Calculated properties

WS2, sheet, +6% uniaxial strain along a shortest lattice vector, other dimensions held by GGA-PBEsol → electron work function 5.8 eV
lanthanum vanadium trioxide (R-3c), +3% [11-20]/[1-100] shear strain by GGA-PBEsol → magnetic moment per atom 0.4 μ_B/atom
HfW (P4/mmm) by AM05 → D(E) averaged from about 0.2 eV below to about 0.2 eV above EF 0.998 states/eV per atom, Fermi velocity averaged over the Fermi surface 4.831 10⁵ m/s
Ni2AgIn3 (Cmmm) by PET-OMat-S (machine-learned potential) → lowest ω_opt(Γ) (< 0 if imaginary) 61.22 1/cm
LaSnAlTiO6 (F-43m), -3.6% uniaxial strain parallel to [001] by GGA-PBEsol → reciprocal of the direction-averaged inverse hole effective mass 0.516 m_e, strain energy per atom 12.91 meV/atom, tension-positive uniaxial stress -10.43 GPa
W2S3Se, sheet, +2% biaxial strain in its plane by HSE06 hybrid DFT (remark: doubtful) → E_vac − E_CBM 4.3 eV
MoS2 (R3m), on the lattice of MoSe2 by HSE06@PBE → calculated Eg^dir 1.903 eV
ZrSi4C3Ge2 (P3m1) by rev-vdW-DF2 → ΔHf 0.0 eV per atom
Rb4SrNi3F12 (R-3m) by PBE+U → magnetic moment per atom 0.3 μ_B/atom
Ga3Al2P5 (Imm2) by GGA-PBEsol (remark: doubtful) → effective mass of electrons 0.35 m_e
NiOCl, 2D form, constrained to the CrOCl lattice by DFT-LDA → D(E) averaged from about 0.2 eV below to about 0.2 eV above EF 0.773 states/eV per atom
Ba2PrSbO6 (Fm-3m), +1.6% biaxial strain in the (110) plane by SevenNet-l3i5 (machine-learned potential) → strain energy per atom 5.193 meV/atom, direction-averaged in-plane stress σip (positive for tension) 3.033 GPa
NaAsF4 (Cmcm) by HSE06@PBE → calculated VBM–CBM gap 6.1 eV
Co3NiSi8 (C2/m), +1.5% biaxial strain in the (100) plane by r2SCAN meta-GGA → average volume per atom 13 Å³/atom
rutile-type ZrO2 (P42/mnm) by GGA-PBEsol → lowest ω_opt(Γ) (< 0 if imaginary) 112.5 1/cm
TiTaRuCo (P4mm), +2% biaxial strain in the (110) plane by GGA-PBE → strain perpendicular to the (110) plane -1.897 %
ZrNbNi2 (Pm) by r2SCAN meta-GGA → calculated VBM–CBM gap 0.0 eV
Ga3AlN4 (P3m1) by CHGNet 0.3.0 (machine-learned potential) → average volume per atom 11 Å³/atom
Sc2SeTe2, 2D form, uniaxially strained in-plane by +3%, normal to a shortest lattice vector, remaining dimensions unchanged by r2SCAN meta-GGA → calculated Eg^dir 1.361 eV
CaB2SnO6 (R-3) by DFT-LDA → ⟨ε∞⟩ 3.388, polarization-averaged long-wavelength refractive index 1.841, extraordinary minus ordinary refractive index -0.156 [measured: refractive index = 1.778 (nordenskiöldine, at 589 nm, in the basal plane), size of the birefringence = 0.118 (nordenskioldine)]
Cd7HgSe8 (P3m1) by LAK → calculated VBM–CBM gap 0.9 eV
Cd3Pr (R-3m), (0001) in-plane biaxial strain of +1% by GGA-PBE → magnetic moment per atom 0.0 μ_B/atom
BaHgGeSe4 (Ama2) by GGA-PBE → effective mass of electrons 0.50 m_e
Hf3TiN4 (R-3m), (0001) in-plane biaxial strain of +2% by PET-MAD-S 1.6 (machine-learned potential) → average volume per atom 11 Å³/atom
potassium lutetium sulfide (R-3m), (10-10) in-plane biaxial strain of -3% by GGA-PBEsol → strain energy per atom 14.60 meV/atom, direction-averaged in-plane stress σip (positive for tension) -3.394 GPa
AuLi5Cl6 (R3) by PET-OMat-S (machine-learned potential) → lowest ω_opt(Γ) (< 0 if imaginary) -36.03 1/cm
SnWO5 (Pmn21), +1.6% uniaxial strain parallel to [001] by PET-OMAD-S (machine-learned potential) → strain energy per atom 1.558 meV/atom, tension-positive uniaxial stress 2.203 GPa
CrTa (Cmmm), on the lattice of GaTa by MACE-MPA-0 (machine-learned potential) → lowest ω_opt(Γ) (< 0 if imaginary) 50.65 1/cm
CdZnO2 (Pmc21), +2.25% biaxial strain in (010), no Poisson relaxation by PBE+D3(BJ) (remark: without LO-TO splitting) → highest Γ-point phonon frequency 493 1/cm
NaCl-type germanium(II) selenide by rVV10 → crystallographic density Dx 5.333 g cm⁻³, average nearest-neighbor distance 2.869 Å, lattice parameter along the a axis 5.737 Å, d_min(Ge–any atom) 2.869 Å [measured: a = 5.73 Å (high-temperature cubic B1); GeSe (orthorhombic, Pnma): density = 5.6 g/cm³ (298 K)]
Co2GeSi (P4/mmm) by GGA-PBE → magnetic moment per atom 0.4 μ_B/atom
Pb2RuNbO6 (P4/mmm), +2% biaxial strain in (001), no Poisson relaxation by GGA-PBE → average nearest-neighbor distance 2.168 Å, minimum distance from O to its nearest neighbors 1.966 Å, longest O–neighbour distance in the first coordination sphere 2.067 Å